First-principles data

r2SCAN+SOC run on orthorhombic Ta₂W (#63), (001) surface, 9.2 Å film finished: vacuum work function = 4.9 eV
AM05 run on tetragonal LaY₂Sc₂ (#127), (101) surface, 11.5 Å film finished: vacuum work function = 2.1 eV
r2SCAN+SOC run on tetragonal CaRh₂GaGe (#107), (100) surface, 4.2 Å film finished: vacuum work function = 4.1 eV
WC run on Pd2Au3Sn2 (C2/m), (100) surface, 9.2 Å film finished: vacuum work function = 4.6 eV
GGA-PBEsol run on tetragonal Ti₆C₂N (#136), (100) surface, 5.0 Å film finished: vacuum work function = 3.1 eV
WC run on NbAu₂Ag, (110) slab, about 8 Å thick, with Zn for the outermost Ag finished: vacuum work function = 4.6 eV
r²SCAN run on tetragonal ordered Ba₂As₀.₅P₀.₅ (#123), (101) surface, 13.2 Å film finished: vacuum work function = 2.1 eV
r²SCAN run on LaRuSn, (001) slab, about 10 Å thick (on the ordered crystal's own axes), with Ce for the outermost La finished: vacuum work function = 2.9 eV
TASK run on tetragonal MoFe₄ (#139), (001) surface, 14.5 Å film (remark: doubtful) finished: vacuum work function = 3.3 eV
GGA-PBEsol run on tetragonal WVO₄ (#109), (110) surface, 9.4 Å film finished: vacuum work function = 5.2 eV
HSE06 run on Fe₃SnGe, (10-11) slab, about 8 Å thick (on the ordered crystal's own axes), with Os for the outermost Fe (remark: doubtful) finished: vacuum work function = 4.8 eV
GGA-PBEsol run on cubic Ta₂Co₆B (#225), (111) surface, 4.2 Å film finished: vacuum work function = 5.2 eV
r²SCAN run on orthorhombic Mg₅Au₆Ga (#71), (001) surface, 20.8 Å film finished: vacuum work function = 4.1 eV
mTASK run on tetragonal Ta₂Pt (#140), (101) surface, 12.0 Å film finished: vacuum work function = 4.0 eV
r²SCAN run on hexagonal ZrRhAs (#189), (10-10) surface, 11.5 Å film (remark: doubtful: the cell's symmetry or starting geometry may have kept it from a lower structure) finished: vacuum work function = 3.5 eV
HSE06 run on monoclinic Y₆SbTe₃S₂ (#12), (010) surface, 6.2 Å film finished: vacuum work function = 2.6 eV
HSEsol run on rhombohedral Sc₂SbS (#160), (11-20) surface, 5.6 Å film finished: vacuum work function = 3.8 eV
r²SCAN run on orthorhombic BaPtNiAl₅ (#44), (100) surface, 10.3 Å film finished: vacuum work function = 3.8 eV
r²SCAN run on tetragonal Fe₃Ni₄Ga (#139), (100) surface, 3.5 Å film finished: vacuum work function = 4.6 eV
AM05 run on monoclinic Y₄PdNi (#15), (001) surface, 5.1 Å film finished: vacuum work function = 2.1 eV
BEEF-vdW run on tetragonal LaYBC₂ (#107), (100) surface, 11.2 Å film (remark: doubtful: the cells may differ in a second way, such as a distortion that only some of them made, so their differences needn't come from the stated change) finished: vacuum work function = 3.8 eV
optB88-vdW run on In₂Sb₄Se₄Te₅, Ge_Sb (site 3 of 4) in a sheet, 12.5% Ge (remark: doubtful) finished: vacuum work function = 5.3 eV
GGA-PBEsol run on tetragonal Y₂ScRh₃ (#123), (101) surface, 9.4 Å film finished: vacuum work function = 3.1 eV
r2SCAN+SOC run on tetragonal YPt₂Cu (#139), (100) surface, 6.1 Å film finished: vacuum work function = 3.8 eV